Simulation summary

HSE06 predicts that Pca2₁ Hf0.5Zr0.5O2 with 6.25% C on the cation sites (stress-free, one quasi-random Hf15Zr15C2O64 cell, single domain, axis 1 the long one and 3 along the polarization as counted from fluorite) (remark: not checked against measurements) has an elastic constant C11 of 323 GPa, an elastic constant C22 of 367 GPa, an elastic constant C33 of 378 GPa, an elastic constant C23 of 123 GPa, an elastic constant C13 of 99 GPa and an elastic constant C12 of 118 GPa.
HSE06 predicts that wurtzite GaN with Mg on 8.33% of the cation sites and O on 8.33% of the anion sites (stress-free, one quasi-random Ga44Mg4N44O4 cell, single domain) (remark: not checked against measurements) has an elastic constant C11 of 343 GPa, an elastic constant C12 of 130 GPa, an elastic constant C13 of 97 GPa, an elastic constant C33 of 366 GPa and an elastic constant C44 of 93 GPa.
r²SCAN+rVV10 predicts that ZnO (wurtzite), Mg content 16.7% of cation sites ((0001) film at +2% biaxial strain, one quasi-random Zn40Mg8O48 cell, single domain) (remark: not checked against measurements) has an elastic constant C11 of 203 GPa, an elastic constant C12 of 120 GPa, an elastic constant C13 of 108 GPa, an elastic constant C33 of 165 GPa and an elastic constant C44 of 45 GPa.
r²SCAN+rVV10 gives wurtzite ZnO with substitutional Na on 4.17% of cations, charge-compensated by O vacancies on 2.08% of the O sublattice (stress-free, one quasi-random Zn46Na2O47 cell, single domain) (remark: not checked against measurements) an elastic constant C11 of 192 GPa, an elastic constant C12 of 122 GPa, an elastic constant C13 of 107 GPa, an elastic constant C33 of 194 GPa and an elastic constant C44 of 33 GPa.
r2SCAN predicts that AlN (wurtzite), La content 8.33% of cation sites ((0001) film at +3% biaxial strain, one quasi-random Al44La4N48 cell, single domain) (remark: not checked against measurements) has an elastic constant C11 of 291 GPa, an elastic constant C12 of 96 GPa, an elastic constant C13 of 101 GPa, an elastic constant C33 of 269 GPa and an elastic constant C44 of 108 GPa.
r²SCAN+rVV10 gives Pca2₁ Hf0.5Zr0.5O2 with 3.12% Ca on cation sites, compensated by vacancies on 1.56% of O sites ((001) film at -2% biaxial strain, one quasi-random Zr16Hf15CaO63 cell, single domain, axis 1 the long one and 3 along the polarization as counted from fluorite) (remark: not checked against measurements) an elastic constant C11 of 439 GPa, an elastic constant C22 of 393 GPa, an elastic constant C33 of 416 GPa, an elastic constant C23 of 148 GPa, an elastic constant C13 of 144 GPa and an elastic constant C12 of 200 GPa.
HSE06 gives wurtzite GaN with 25% Zn and 12.5% Nb on the cation sublattice (stress-free, one quasi-random Ga30Zn12Nb6N48 cell, single domain) (remark: not checked against measurements) an elastic constant C11 of 297 GPa, an elastic constant C12 of 126 GPa, an elastic constant C13 of 102 GPa, an elastic constant C33 of 295 GPa and an elastic constant C44 of 78 GPa.
LDA predicts that polar orthorhombic HfO2 (space group Pca2_1) with 3.12% of the cations replaced by La and 3.12% by Ta (stress-free, one quasi-random Hf30LaTaO64 cell, single domain, axis 1 the long one and 3 along the polarization as counted from fluorite) (remark: not checked against measurements) has an elastic constant C11 of 411 GPa, an elastic constant C22 of 411 GPa, an elastic constant C33 of 387 GPa, an elastic constant C23 of 141 GPa, an elastic constant C13 of 131 GPa and an elastic constant C12 of 169 GPa.
r2SCAN predicts that polar orthorhombic (Pca21) Hf0.5Zr0.5O2 with Al on 3.12% of the cation sites and Ta on 3.12% of the cation sites (stress-free, one quasi-random Hf15Zr15AlTaO64 cell, single domain, axis 1 the long one and 3 along the polarization as counted from fluorite) (remark: not checked against measurements) has an elastic constant C11 of 336 GPa, an elastic constant C22 of 395 GPa, an elastic constant C33 of 393 GPa, an elastic constant C23 of 128 GPa, an elastic constant C13 of 95 GPa and an elastic constant C12 of 126 GPa.
LDA predicts that polar orthorhombic (Pca21) HfO2 with Gd on 12.5% of the cation sites and compensating vacancies on 3.12% of the O sites (stress-free, one quasi-random Hf28Gd4O62 cell, single domain, axis 1 the long one and 3 along the polarization as counted from fluorite) (remark: not checked against measurements) has an elastic constant C11 of 355 GPa, an elastic constant C22 of 389 GPa, an elastic constant C33 of 390 GPa, an elastic constant C23 of 141 GPa, an elastic constant C13 of 131 GPa and an elastic constant C12 of 159 GPa.
r²SCAN+rVV10 predicts that AlN (wurtzite), La content 8.33% of cation sites (stress-free, one quasi-random Al44La4N48 cell, single domain) (remark: not checked against measurements) has an elastic constant C11 of 337 GPa, an elastic constant C12 of 137 GPa, an elastic constant C13 of 109 GPa, an elastic constant C33 of 337 GPa and an elastic constant C44 of 98 GPa.
LDA predicts that Pca2₁ ZrO2 with 6.25% Si on the cation sites ((111) film at -1% biaxial strain, one quasi-random Zr30Si2O64 cell, single domain, axis 1 the long one and 3 along the polarization as counted from fluorite) (remark: not checked against measurements) has an elastic constant C11 of 358 GPa, an elastic constant C22 of 383 GPa, an elastic constant C33 of 375 GPa, an elastic constant C23 of 141 GPa, an elastic constant C13 of 130 GPa and an elastic constant C12 of 157 GPa.